DFT results

At the phonons alone in r2SCAN, at 300 K level, RhSb (space group #62) shows an electron MFP at 300 K from r²SCAN of 7.9 nm.

At the DFT-r2SCAN level, Y₄Pt₃Si (space group #31) shows a calculated band gap of 0.00 eV.

According to DFT-r2SCAN, CaSn₂Sb₂Te (space group #129) has a mean atomic volume of 30.2 Å^3/atom.

According to DFT-PBE, Be2Ti3N4 (space group R-3m) has a magnetization M of 0.00 μB per atom.